Q: What does LDA give for a (110)-oriented RuRhAlSi surface (space group F-43m, no. 216) (8.3-Å-thick slab) (remark: doubtful: it includes the strain energy of another functional's geometry)?
A: The surface energy is 1.95 J/m2.

Task: estimate the AM05 result for Ti2MoPd (space group P4/mmm, no. 123).
Answer: density of states within about 0.4 eV of the Fermi level 0.773 states/eV per atom

Q: What does MS0 give for a neutral missing Sr atom (v_Sr) (site 4 of 4) in Sr7In3O2 (space group P2/m, no. 10) (supercell of 24 atoms)?
A: The density of states within about 0.4 eV of the Fermi level is 0.492 states/eV per atom.

Q: What does PET-OMat-S (machine-learned potential) give for SnGe6Se2S3Te2 (space group Imm2, no. 44) (remark: doubtful: the cell and its end members may not have kept one structure)?
A: The energy of mixing from SnGe6Se5Te2 and SnGe6S5Te2 in the Imm2 structure is 5.475 meV/atom.

Task: estimate the PBEsol result for Cl at the S position (Cl_S) (next to 1 Ag, 2 Y and 1 Zr) in YAgZrS4 (space group Imma, no. 74) (substituted fraction x = 1/16).
Answer: computed widest gap near the Fermi level 0.531 eV and computed gap between filled and empty levels 0.000 eV

Q: What does PBEsol give for neutral N at an interstitial site (N_i) in NbWGeSi3 (space group P4mm, no. 99) (pure-element reservoirs, 24-atom supercell)?
A: The formation energy is 2.38 eV.

Q: What does r2SCAN give for Hf4Ti4Ni3Pd (space group Pm, no. 6)?
A: The mean distance from Ni to its 9 nearest neighbours is 2.707 Å and the mean distance from Pd to its 9 nearest neighbours is 2.771 Å.

Q: What does PBEsol give for Ti4SiC2S (space group P-6m2, no. 187)?
A: The volume is 12.4 Å³/atom.

Task: estimate the r2SCAN result for Fe at the In position (Fe_In) (site 1 of 3) in In7Te10 (space group R32, no. 155) (substituted fraction x = 1/14).
Answer: substitution energy 1.82 eV

Q: What does r2SCAN give for Co substituting for Ni in Ti4NiCu (space group P4/mmm) (1 in 4)?
A: The lattice constant a is 2.961 Å, the lattice constant c is 10.12 Å, the mean distance from the doped site to its 8 nearest neighbours is 2.581 Å and the change in volume per atom is -0.296 %.

Q: What does TM give for Re at the Mo position (Re_Mo) in Ta3W3Mo (space group R3m, no. 160) (substituted fraction x = 1/4)?
A: The density of states within about 0.4 eV of the Fermi level is 0.584 states/eV per atom.

Q: What does PBEsol give for Cd3SSeTe (space group Imm2, no. 44)?
A: The computed smallest direct gap is 0.442 eV.

Task: estimate the SG4 result for a (10-11)-oriented RuIr3 surface (space group P6_3/mmc, no. 194) (9.6-Å-thick slab) (remark: doubtful: it includes the strain energy of another functional's geometry).
Answer: surface energy 3.29 J/m2

Task: estimate the r2SCAN result for ScBi2Se3SCl (space group Cm, no. 8) (remark: doubtful: it includes the strain energy of another functional's geometry).
Answer: energy of mixing from ScBi2S4Cl and ScBi2Se4Cl in the C2/m structure -2.299 meV/atom

Task: estimate the PBEsol result for a (110)-oriented RhCoZnAl surface (space group F-43m, no. 216) (4.1-Å-thick slab).
Answer: density of states within about 0.2 eV of the Fermi level 1.274 states/eV per atom, spin polarisation near the Fermi level -63.43 % and largest spin moment on one atom 1.125 μB

Q: What does PBEsol give for Co at the Pt position (Co_Pt) (site 4 of 5) in Pt5Cu3 (space group P1, no. 1) (substituted fraction x = 1/15)?
A: The substitution energy is 0.30 eV.

Task: estimate the r2SCAN result for Be at the Sn position (Be_Sn) in α-PbO2-type SnO2 (substituted fraction x = 1/8).
Answer: lattice constant a 4.605 Å, lattice constant b 5.864 Å, lattice constant c 5.204 Å, mean distance from the doped site to its 6 nearest neighbours 2.144 Å and change in volume per atom -1.411 %

Q: What does r2SCAN give for a (11-20)-oriented SrHfSb2 surface (space group R-3m, no. 166) (6.3-Å-thick slab)?
A: The surface energy is 0.90 J/m2.

Q: What does HSE06 give for InGa4P2As3 (space group I-4m2, no. 119)?
A: The computed widest gap near the Fermi level is 1.474 eV and the computed gap between filled and empty levels is 1.474 eV.

Task: estimate the r²SCAN+D3(BJ)-ATM result for a neutral missing F atom (v_F) in Rb2OsF6 (space group Fm-3m, no. 225) (supercell of 36 atoms).
Answer: spin polarisation near the Fermi level -99.96 %, net spin moment of the cell 9 μB and largest spin moment on one atom 1.676 μB

Q: What does r2SCAN give for the (101) surface of BaAlGeF (space group P4/nmm) (3.9 Å film)?
A: The computed smallest direct gap is 1.034 eV.

Q: What does HSE06 give for a neutral missing Te atom (v_Te) in a sheet of Ga2TeSe (supercell of 32 atoms)?
A: The electron affinity is 4.05 eV.

Task: estimate the r2SCAN result for a neutral missing Se atom (v_Se) (site 1 of 3) in Zn7Se6Te (space group Imm2, no. 44) (pure-element reservoirs, 28-atom supercell) (remark: doubtful: it includes the strain energy of another functional's geometry).
Answer: formation energy 3.72 eV

Q: What does rev-vdW-DF2 give for a sheet of HfPtS4 (space group C2/m) (1 layer)?
A: The formation energy is -1.01 eV/atom.

Q: What does r2SCAN give for a neutral P antisite on the In site (P_In) (site 4 of 4) in In4Al3P4As3 (space group P1, no. 1) (supercell of 28 atoms) (remark: doubtful)?
A: The computed widest gap near the Fermi level is 0.352 eV.

Task: estimate the PBEsol result for CaSb2O4 (space group C2/m, no. 12).
Answer: formation energy -1.87 eV/atom

Task: estimate the SG4 result for ScHfRh6 (space group P4/mmm).
Answer: density of states within about 0.4 eV of the Fermi level 0.984 states/eV per atom

Q: What does r2SCAN give for Ba2Mn2Al5In (space group I4/mmm)?
A: The density is 4.713 g/cm³, the mean distance to the nearest neighbour is 2.596 Å, the lattice constant a is 6.751 Å, the lattice constant c is 9.808 Å, the mean distance from Al to its 2 nearest neighbours is 2.386 Å and the mean distance from In to its 2 nearest neighbours is 2.526 Å.

Task: estimate the MACE-MPA-0 (machine-learned potential) result for Ba2Sr2IrS6 (space group R32, no. 155).
Answer: volume 26.5 Å³/atom

Q: What does HSE06 give for a (100)-oriented slab of BaFeSi3 (thickness ≈ 8 Å, indices referred to the ordered cell, Ni substituted for the outermost Fe)?
A: The computed band gap is 0.00 eV.

Q: What does SevenNet-0 (machine-learned potential) give for Ga5Ge (space group Cmmm)?
A: The formation energy is 0.06 eV/atom.

Task: estimate the r²SCAN+D3(BJ) result for LuScS2Br2 (space group Pmm2, no. 25).
Answer: computed smallest direct gap 2.569 eV